α-Bi2Se3 by HSE06+D3(BJ) → calculated largest eigenvalue gap in the neighborhood of the Fermi level 0.698 eV, calculated energy separation between the highest filled and lowest empty states 0.698 eV [expt.: band gap = 0.27 eV (tetradymite, 298 K)]
cubic NaNbRhIn [#216] by HSE06 → bulk elastic modulus 135 GPa
rhombohedral Hf2Zr2C3O [#166], nitrogen-on-oxygen substitution, site fraction 1/4 by r²SCAN → density of electronic states g(E) within roughly 0.4 eV on either side of the Fermi level 0.259 states/eV per atom
monoclinic CoPdNi [#12], (100) surface, 10.6 Å thin film by PBEsol+DMFT → calculated bandgap 0.00 eV
hexagonal Nb2Mn3Rh [#194], neutral missing manganese atom, 36 atoms/cell by r²SCAN → largest atomic shift in the host crystal 0.095 Å
monoclinic Li2Ba2ZrS5 [#12] by optB88-vdW → hole eff. mass (directional harmonic avg.) 0.670 m_0
monoclinic ordered In1.5Al0.5NAs [#8], (010) surface, 9.1 Å thin film by HSE06 → calculated bandgap 0.47 eV
HfPdNiAl [P-6m2], (11-20) surface, 6.2 Å film by HISS (remark: doubtful: it includes the strain energy of another functional's geometry) → surface energy per unit area 2.12 J/m2
orthorhombic Ca2Cu3O5 [#65], (100) surface, 5.8 Å thin film by HISS → calculated bandgap 0.00 eV
cubic ReO3 [#221], phosphorus-on-oxygen substitution, site fraction 1/24 by SOGGA (remark: doubtful: it includes the strain energy of another functional's geometry) → substitution energy E_sub 4.45 eV
Ca6Sn2O [P-3m1], neutral He interstitial, 27-atom cell by TPSS → calculated energy separation between the highest filled and lowest empty states 0.000 eV
Hf2NbPd9 [P4/mmm], neutral Hf vacancy, 24-atom cell, from the pure elements by GGA-PBEsol → formation energy 2.77 eV
Ca4Mg [P-421c], (110) surface, 14.9 Å film by r²SCAN → surface energy per unit area 0.45 J/m2
Ni6In2BiSb [P-6m2], neutral Sb-on-In antisite, 30-atom cell, from the pure elements by HSE06 (remark: doubtful: it includes the strain energy of another functional's geometry) → formation energy -0.49 eV
trigonal Hf6NiTe2 [#157], neutral tellurium interstitial, 27-atom simulation cell, with respect to the elemental phases by GGA-PBEsol → formation energy 2.94 eV
K2IrBr6 [C2/m], (001) surface, 5.9 Å film by HSE06 (remark: doubtful) → electron affinity χ 5.68 eV
Fe3Co4NiB4 [Cm], Ru substituting for Fe (next to 4 B, 5 Co, 3 Fe and 3 Ni), 1 in 9 by LDA (remark: doubtful: it includes the strain energy of another functional's geometry) → substitution energy E_sub 0.87 eV
monoclinic PtGeSb [#14], (001) surface, 11.7 Å thin film by HSEsol → calculated bandgap 0.00 eV
monoclinic Pb3Cd2S5 [#12], neutral cadmium antisite on the lead site (site 2 of 2), 30-atom simulation cell, with respect to the elemental phases by HSE06 (remark: doubtful: it includes the strain energy of another functional's geometry) → formation energy -0.07 eV
tetragonal ScAu4Zn3 [#123], neutral missing scandium atom, 32 atoms/cell by HSE06 → density of electronic states g(E) within roughly 0.4 eV on either side of the Fermi level 0.300 states/eV per atom
monoclinic HfNb5C4 [#12], (100) surface, 6.6 Å thin film by GGA-PBEsol (remark: doubtful) → density of electronic states g(E) within roughly 0.2 eV on either side of the Fermi level 0.930 states/eV per atom
SrPtCuGa2 [P4/nmm] by r²SCAN → density of electronic states g(E) within roughly 0.4 eV on either side of the Fermi level 0.431 states/eV per atom
Cd2Zn2Hg2S3Se3 [Cm] by HSE06 (remark: doubtful: the k-mesh, or the interpolation on it, may be too coarse) → spectral reflectance at 589 nm 22.87 %, optical constant n at 589 nm 2.784, extinction coefficient k at 589 nm 0.346
trigonal GdH3 [#165], neutral interstitial lithium atom, 24 atoms/cell by WC (remark: doubtful) → spin polarisation of the electronic states near the Fermi level -76.43 %
monoclinic KRuOCl4 [#12] by r2SCAN+D3(BJ) → density 3.269 g/cm³, average distance from each atom to its closest neighbor 2.310 Å, average distance from Ru to its 2 nearest neighbors 1.834 Å
monoclinic Zr4BTe4 [#12], (010) surface, 3.7 Å thin film by N12 → calculated bandgap 0.00 eV
tetragonal B4CO4 [#82], (110) surface, 12.1 Å thin film by HSE06 → average distance from each atom to its closest neighbor 1.463 Å, height difference between the highest and lowest nuclei in the film 11.10 Å, shortest nearest-neighbor distance 1.359 Å
Ba2ZnGa3Al4 [C222], Li substituting for Ga (5-fold site), 1 in 9 by GGA-PBEsol → density of electronic states g(E) within roughly 0.4 eV on either side of the Fermi level 0.343 states/eV per atom
monoclinic La6SbBi5 [#12] by HSE12s → density of electronic states g(E) within roughly 0.4 eV on either side of the Fermi level 0.112 states/eV per atom
CaGeO3 wollastonite [P-1], Pt substituting for Ge (site 2 of 3), 1 in 6 by r²SCAN → a 7.197 Å, lattice parameter b 7.483 Å, lattice parameter c 8.152 Å, mean dopant-site bond length (CN = 4) 1.928 Å, change in average atomic volume -1.683 %
TiNbGe [I4/mmm], W substituting for Nb, 1 in 10 by r2SCAN+SOC → density of electronic states g(E) within roughly 0.4 eV on either side of the Fermi level 0.533 states/eV per atom
TiMoCo6 [Pmm2], neutral Co vacancy (site 3 of 4), 32-atom cell, from the pure elements by r²SCAN (remark: doubtful) → formation energy 1.74 eV